According to r2SCAN+SOC, Rb2GeB4O9 [P2_1, monoclinic] has a valence-band spin-splitting energy of 0.00 meV and a spin splitting ΔCB of 0.00 meV. According to DFT (r2SCAN), BaSrPd2In2 [P-3m1] has a L* (CIELAB colour) of 84, a CIE a* of -5, a CIE 1976 b* coordinate of 21 and a C* (CIELAB color) of 22. At the r2SCAN+rVV10 level, C3H10NBr [P2_1/m, monoclinic] shows a shortest H–N bond length of 1.05 Å, a shortest C–H bond length of 1.09 Å and a shortest H–Br bond length of 2.22 Å. According to DFT (r2SCAN), Zr3Zn4In2 [C2/m] has a spectral reflectance R(λ) at 450 nm of 41 %, a spectral reflectance R(λ) at 550 nm of 46 %, a spectral reflectance R(λ) at 633 nm of 50 % and a spectral reflectance R(λ) at 650 nm of 50 %. According to DFT (r2SCAN), Cs2Rb2RuO4 [C2/m, monoclinic] has an EFG Vzz (Cs) of 15.7 ×10²¹ V/m², a ηQ(Cs) of 0.45, an absolute value of the nuclear quadrupole coupling constant of cesium of 1.30 MHz, a highest ν_NQR(Cs) of 0.273 MHz, an EFG Vzz (Rb) of 7.78 ×10²¹ V/m² and a ηQ(Rb) of 0.90. According to DFT (r2SCAN), La2CoSi3 [P6/mmm, hexagonal] has an average atomic basin volume of lanthanum from Bader analysis of 22.1 Å³, an average atomic basin volume of cobalt from Bader analysis of 18.1 Å³ and an average atomic basin volume of silicon from Bader analysis of 21.3 Å³. At the DFT (r2SCAN) level, Mg4IrSn [P-1] shows an average Bader charge of Mg of 1.47 e, an average Bader charge of Ir of -3.17 e and an average Bader charge of Sn of -2.73 e. According to DFT (r2SCAN), Ca2Rh3Ga [R-3m, rhombohedral] has an occupation n_4d per Rh atom of 8.6, an occupied Rh 4d band centre relative to EF of -2.03 eV, an occupation n_4s per Ga atom of 1.3, an occupied Ga 4s band centre relative to EF of -6.96 eV, an occupation n_4p per Ga atom of 2.4 and an occupied Ga 4p band centre relative to EF of -2.88 eV. According to r2SCAN+rVV10, C16H20CuMo6N6O22 [P-1, triclinic] has an energy separation to the next valence band of the same spin of 0.95 eV and an energy distance to the opposite-spin VBM of 0.63 eV. According to DFT (r2SCAN), iridium-193 Mössbauer spectra of KIrZnH6 [P312, trigonal] has an Ir IS vs. Ir metal of 0.17 mm/s. According to r2SCAN+U, Li6MnV3(PO4)6 [P1, triclinic] has a cell volume per atom of 11.4 Å³ per atom. According to r2SCAN+rVV10, LiClO4·3H2O [P6_3mc, hexagonal] has an absolute value of the nuclear quadrupole coupling constant of hydrogen of 0.276 MHz, a highest ν_NQR(H) of 0.215 MHz, an EFG Vzz (Cl) of -0.44 ×10²¹ V/m², a ηQ(Cl) of 0.00, an absolute value of the nuclear quadrupole coupling constant of chlorine of 0.876 MHz and a highest ν_NQR(Cl) of 0.438 MHz. According to DFT (r2SCAN), NaLiZnS2 [P3m1, trigonal] has a hole effective mass mh* in the (001) plane of 1.3 m_0 and a hole effective mass along the c axis of 6.6 m_0. According to DFT (r2SCAN), Ca3Ag7Zn4 [C2/m, monoclinic] has an average atomic basin volume of calcium from Bader analysis of 14.4 Å³, an average atomic basin volume of silver from Bader analysis of 23.3 Å³ and an average atomic basin volume of zinc from Bader analysis of 18.4 Å³. At the DFT (r2SCAN) level, Ba2Pt12Ga7 [P-6, hexagonal] shows a Ba 5d PDOS at EF (states/eV/Ba atom) of 0.36, a Pt 5d PDOS at EF (states/eV/Pt atom) of 0.30, a Ga 4s PDOS at EF (states/eV/Ga atom) of 0.099 and a Ga 4p PDOS at EF (states/eV/Ga atom) of 0.32. According to DFT (r2SCAN), Nb2CrRu [Fm-3m, cubic] has a cell volume per atom of 15.2 Å³ per atom.